| compound | symmetry | method | result | expt. |
|---|---|---|---|---|
| Sr3VSi2O8 | P-3m1 | HSE06 | ε∞ 3.18; refractive index 1.78; Δn 0.029; sub-bandgap reflectance 0.079; clamped-ion polarisability 18.2 Å³ per formula unit | - |
| P2Se6Si | R3, no. 146 | r²SCAN and r²SCAN+rVV10 | ε∞ 8.33; ionic dielectric constant ε_ion 3.16; refractive index 2.89; Δn 0.811; sub-bandgap reflectance 0.236; clamped-ion polarisability 37.1 Å³ per formula unit | - |
| ScAl3C3 | P63/mmc | HSE06 | ε∞ 9.06; refractive index 3.01; Δn 0.177; sub-bandgap reflectance 0.251; clamped-ion polarisability 14.1 Å³ per formula unit | - |
| BiO6SbSr | P-31c, no. 163 | HSE06 | ε∞ 3.50; refractive index 1.87; Δn 0.247; sub-bandgap reflectance 0.092; clamped-ion polarisability 14.9 Å³ per formula unit | - |
| As2Se3 | R-3m, no. 166 | HSE06 | ε∞ 25.1; refractive index 5.01; Δn 1.868; sub-bandgap reflectance 0.445; clamped-ion polarisability 24.5 Å³ per formula unit | As2Se3 (amorphous): refractive index 2.7728 (at 12000 nm); As2Se3 (phase not stated): electronic permittivity 8.8 (along c, 300 K) |
| CsLaCdTe3 | Cmcm | r²SCAN and r²SCAN+rVV10 | ε∞ 5.85; ionic dielectric constant ε_ion 4.97; refractive index 2.42; Δn 0.356; sub-bandgap reflectance 0.172; clamped-ion polarisability 34.8 Å³ per formula unit | - |
| columbite-type NiO6V2 | Pbcn, no. 60 | HSE06 | ε∞ 6.28; refractive index 2.51; Δn 0.180; sub-bandgap reflectance 0.184; clamped-ion polarisability 13.5 Å³ per formula unit | - |
| A-site-ordered perovskite Cr4LaMn3O12 | - | HSE06 | ε∞ 5.49; refractive index 2.34; Δn 0.000; sub-bandgap reflectance 0.161; clamped-ion polarisability 29.1 Å³ per formula unit | - |
| norrishite (KLiMn2O12Si4) | - | HSE06 | ε∞ 2.83; refractive index 1.68; Δn 0.151; sub-bandgap reflectance 0.065; clamped-ion polarisability 21.4 Å³ per formula unit | refractive index 1.687 (norrishite 1M, single crystal, at 589 nm, middle principal value) |
| Ba4CrLaO15Ti4 | Cmmm, no. 65 | HSE06 | ε∞ 5.37; refractive index 2.32; Δn 0.018; sub-bandgap reflectance 0.158; clamped-ion polarisability 44.4 Å³ per formula unit | - |
| lanthanum indium telluride (La5InTe8) | I-4, no. 82 | HSE06 | ε∞ 11.1; refractive index 3.33; Δn 0.082; sub-bandgap reflectance 0.290; clamped-ion polarisability 84.2 Å³ per formula unit | - |
| calcium manganese tin oxide (CaMnSnO4) | Imma, no. 74 | r²SCAN+U and HSE06 | ε∞ 3.47; ionic dielectric constant ε_ion 6.64; refractive index 1.86; Δn 0.074; sub-bandgap reflectance 0.091; clamped-ion polarisability 10.3 Å³ per formula unit | - |
| AsF6Na | Fm-3m, no. 225 | HSE06 | ε∞ 1.68; refractive index 1.30; Δn 0.000; sub-bandgap reflectance 0.017; clamped-ion polarisability 5.66 Å³ per formula unit | - |
| strontium aluminum arsenide (Sr5Al2As6) | Pbam, no. 55 | r²SCAN and r²SCAN+rVV10 | ε∞ 8.90; ionic dielectric constant ε_ion 6.69; refractive index 2.98; Δn 0.129; sub-bandgap reflectance 0.248; clamped-ion polarisability 60.6 Å³ per formula unit | - |
| AgO13P4Ta | P212121, no. 19 | HSE06 | ε∞ 2.85; refractive index 1.69; Δn 0.018; sub-bandgap reflectance 0.065; clamped-ion polarisability 23.4 Å³ per formula unit | - |
| barium aluminum tantalum oxide (BaAlTaO5) | C2/c, no. 15 | r2SCAN | ε∞ 3.79; ionic dielectric constant ε_ion 15.3; refractive index 1.95; Δn 0.063; sub-bandgap reflectance 0.103; clamped-ion polarisability 13.0 Å³ per formula unit | - |